First-principles data

NaCl2 (space group #139)
functional: PET-OMat-S+D3(BJ) (machine-learned potential)
average volume per atom: 26.3 Å3/atom